DFT results

Formula; Space group; System; Method; Remark; Result
Zn3HgCd2S6; P3m1, No. 156; Ga incorporated on the Zn sublattice (Ga_Zn) (site 1 of 3), 1 in 12; SOGGA; doubtful: the moment doesn't fit the electron count, so bands are partly filled on this k-mesh; "net spin magnetization integrated over the cell 0.556 μ_B; largest single-site spin moment (m_max) 0.104 μ_B"
WNbTiN3; P3m1, No. 156; neutral N vacancy defect (Vac_N) (next to 3 Nb and 3 W), 24-atom cell; r2SCAN; -; near-Fermi-level density of states (DOS, window half-width ≈ 0.4 eV) 0.472 states/eV per atom
Sn6AgAu2Pd3; C2/m, No. 12; Ga incorporated on the Sn sublattice (Ga_Sn) (next to 2 Ag, 1 Au and 3 Pd), 1 in 18; r2SCAN; -; energy of substitution 0.03 eV
ruthenium diboride (RuB2); -; film, in (110) orientation,, about 7 Å thick, with C for the outermost B; HSE06; -; computed electronic band gap 0.00 eV
VCs2F4; I4/mmm, No. 139; Cl incorporated on the F sublattice (Cl_F) (next to 1 V), 1 in 20; r2SCAN+rVV10; not the ground state; energy of substitution 2.14 eV
HgSn3Pb2S6; P1, No. 1; neutral Hg-on-Pb antisite (Hg_Pb) (site 2 of 2), 36-atom cell; SCAN0; doubtful; "computed largest gap near EF 1.458 eV; computed energy of the lowest unoccupied state relative to the highest occupied state 1.458 eV"
Co6Al5Ge; Cmmm; (010) surface, 6.0 Å film; PBEsol; -; "near-Fermi-level density of states (DOS, window half-width ≈ 0.2 eV) 0.772 states/eV per atom; largest single-site spin moment (m_max) 0.000 μ_B"
BiGa4In; F-43m, No. 216; Tl incorporated on the Ga sublattice (Tl_Ga), 25% Tl; HSE06; -; near-Fermi-level density of states (DOS, window half-width ≈ 0.4 eV) 0.362 states/eV per atom